Calculated properties

We ran DFT-r2SCAN on ScHf₂Fe₄Si₄ (#12) and found that its elastic constant C11 is 285 GPa, its elastic constant C12 is 94.9 GPa, its elastic constant C13 is 77.6 GPa, its elastic constant C22 is 255 GPa, its elastic constant C23 is 87.7 GPa and its elastic constant C33 is 256 GPa.
We ran DFT-r2SCAN on Sc₆Mn₂Sn (#71) and found that its elastic constant C44 is 28.1 GPa, its elastic constant C55 is 46.2 GPa and its elastic constant C66 is 41.6 GPa.
When Rb₂NaPuBr₆ (#14) is calculated with r2SCAN+rVV10, the elastic constant C44 is 7.9 GPa, the elastic constant C55 is 6.7 GPa, the elastic constant C66 is 8.0 GPa, the elastic constant C15 is 0.9 GPa, the elastic constant C25 is 0.3 GPa and the elastic constant C35 is 0.9 GPa.
We ran DFT-r2SCAN on WPd₉Zn₂ (#123) and found that its elastic constant C11 is 244 GPa, its elastic constant C12 is 166 GPa, its elastic constant C13 is 153 GPa, its elastic constant C33 is 229 GPa, its elastic constant C44 is 91.8 GPa and its elastic constant C66 is 98.3 GPa.
We ran DFT-r2SCAN on VCrC₂ (#166) and found that its elastic constant C11 is 558 GPa, its elastic constant C12 is 149 GPa, its elastic constant C13 is 157 GPa, its elastic constant C33 is 508 GPa, its elastic constant C44 is 212 GPa and its elastic constant C14 is 14.2 GPa.
We ran DFT-r2SCAN on TiPt₃Al (#15) and found that its elastic constant C11 is 350 GPa, its elastic constant C12 is 173 GPa, its elastic constant C13 is 146 GPa, its elastic constant C22 is 315 GPa, its elastic constant C23 is 157 GPa and its elastic constant C33 is 359 GPa.
We ran DFT-r2SCAN on Mn₂Ni₉Sn (#123) and found that its elastic constant C11 is 260 GPa, its elastic constant C12 is 147 GPa, its elastic constant C13 is 148 GPa, its elastic constant C33 is 253 GPa, its elastic constant C44 is 126 GPa and its elastic constant C66 is 130 GPa.
We ran DFT-r2SCAN on Na6PbO5 (I4mm) and found that its elastic constant C11 is 119 GPa, its elastic constant C12 is 53.6 GPa, its elastic constant C13 is 41.9 GPa, its elastic constant C33 is 102 GPa, its elastic constant C44 is 34.3 GPa and its elastic constant C66 is 47.9 GPa.